Computed values

α-gallium(III) oxide [No. 167], (0001)-oriented surface, t_film = 6.7 Å by GGA-PBE (remark: doubtful: it includes the strain energy of another functional's geometry) → surface energy per unit area 1.50 J/m²
monoclinic AlInO₃ [No. 9], (010)-oriented surface, t_film = 6.1 Å by MACE-MPA-0 (machine-learned potential) → surface energy per unit area 1.17 J/m²
orthorhombic GeNi₂SiTi₂ [No. 31], (100)-oriented surface, t_film = 7.3 Å by DFT-LDA → surface energy per unit area 2.79 J/m²
monoclinic C₂Hf₃N [No. 12], (100)-oriented surface, t_film = 20.5 Å by GGA-PBEsol → surface energy per unit area 1.76 J/m²
trigonal BGaP₂ [No. 156], (112̄0)-oriented surface, t_film = 3.5 Å by GGA-PBEsol → surface energy per unit area 0.55 J/m²
CoNiCu [P3m1], (11-20) surface, 4.9 Å film by RPBE (remark: doubtful: it includes the strain energy of another functional's geometry) → surface energy per unit area 2.14 J/m²
Th3B2C3 [P2/m], (110) surface, 10.4 Å film by r2SCAN meta-GGA (remark: doubtful: it includes the strain energy of another functional's geometry) → surface energy per unit area 1.04 J/m²
orthorhombic bismuth selenoiodide [No. 62], (010)-oriented surface, t_film = 8.5 Å by DFT-LDA (remark: doubtful: it includes the strain energy of another functional's geometry) → surface energy per unit area 0.35 J/m²
chalcopyrite copper gallium diselenide [No. 122], (110)-oriented surface, t_film = 5.9 Å by PET-OMAD-S+D3(BJ) (machine-learned potential) → surface energy per unit area 0.65 J/m²
orthorhombic GeNiPdSi [No. 26], (010)-oriented surface, t_film = 5.9 Å by RPBE (remark: doubtful: it includes the strain energy of another functional's geometry) → surface energy per unit area 1.19 J/m²
GaAlAs2 [R3m], (11-20) surface, 8.0 Å film by BLYP (remark: doubtful: it includes the strain energy of another functional's geometry) → surface energy per unit area 0.51 J/m²
orthorhombic AsGaIn₂Sb₂ [No. 44], (010)-oriented surface, t_film = 13.5 Å by PBE+D3 (remark: doubtful: it includes the strain energy of another functional's geometry) → surface energy per unit area 0.54 J/m²
orthorhombic CHfN₂Ti₂ [No. 44], (010)-oriented surface, t_film = 8.7 Å by PET-OMat-S (machine-learned potential) → surface energy per unit area 1.25 J/m²
CrB-type vanadium monoboride [No. 63], (001)-oriented surface, t_film = 5.9 Å by SevenNet-0 (machine-learned potential) → surface energy per unit area 3.41 J/m²
trigonal CdMnTe₂ [No. 156], (112̄0)-oriented surface, t_film = 4.5 Å by GGA-PBE (remark: not the ground state; doubtful: it includes the strain energy of another functional's geometry) → surface energy per unit area 0.25 J/m²
L1₂-ordered AgPt₃, (111)-oriented surface, t_film = 6.8 Å by RPBE (remark: doubtful: it includes the strain energy of another functional's geometry) → surface energy per unit area 0.92 J/m²
monoclinic Ni₃Sn₄ [No. 12], (110)-oriented surface, t_film = 11.4 Å by DFT-LDA (remark: doubtful: it includes the strain energy of another functional's geometry) → surface energy per unit area 1.38 J/m²
orthorhombic CoCuSi₂ [No. 26], (010)-oriented surface, t_film = 5.6 Å by MACE-MPA-0 (machine-learned potential) → surface energy per unit area 1.39 J/m²
In2AsSb [R3m], (11-20) surface, 4.5 Å film by GGA-PBEsol → surface energy per unit area 0.38 J/m²
Sr4SSe3 [R-3m], (10-10) surface, 3.8 Å film by GGA-PBEsol → surface energy per unit area 0.82 J/m²
NiCu [P-6m2], (11-20) surface, 7.4 Å film by r2SCAN meta-GGA (remark: doubtful: it includes the strain energy of another functional's geometry) → surface energy per unit area 2.14 J/m²
SnC [Fm-3m], (001) surface, 7.1 Å film by DFT-LDA (remark: doubtful: it includes the strain energy of another functional's geometry) → surface energy per unit area 0.99 J/m²
fcc gold, (111)-oriented surface, t_film = 7.2 Å by CHGNet 0.3.0 (machine-learned potential) → surface energy per unit area 0.36 J/m²; vs expt.: Au (fcc, Fm-3m): mean surface energy 1.4 J/m²
tetragonal MgO₂Zn [No. 123], (110)-oriented surface, t_film = 12.6 Å by GGA-PBE (remark: doubtful: it includes the strain energy of another functional's geometry) → surface energy per unit area 0.55 J/m²
Hf5CN4 [I4/m], (110) surface, 15.3 Å film by r2SCAN meta-GGA (remark: doubtful: it includes the strain energy of another functional's geometry) → surface energy per unit area 2.30 J/m²
trigonal CIn₂O [No. 156], (112̄0)-oriented surface, t_film = 7.4 Å by r2SCAN meta-GGA → surface energy per unit area 1.03 J/m²
trigonal AlAsGaSb [No. 156], (112̄0)-oriented surface, t_film = 4.2 Å by GGA-PBE → surface energy per unit area 0.37 J/m²
GaAl [Cmmm], (100) surface, 18.2 Å film by GGA-PBEsol → surface energy per unit area 0.81 J/m²
rhombohedral CdO₂Zn [No. 160], (112̄0)-oriented surface, t_film = 5.1 Å by GGA-PBE → surface energy per unit area 0.68 J/m²
FeCoNi [Imm2], (010) surface, 3.5 Å film by GGA-PBEsol → surface energy per unit area 2.77 J/m²
orthorhombic As₅Ga₄In [No. 44], (100)-oriented surface, t_film = 4.1 Å by PET-OMat-S (machine-learned potential) → surface energy per unit area 0.41 J/m²
cubic gallium arsenide, (110)-oriented surface, t_film = 8.2 Å by SevenNet-l3i5 (machine-learned potential) → surface energy per unit area 0.55 J/m²; vs expt.: surface energy 0.87 J/m² ((110) face, fracture energy, fracture experiments)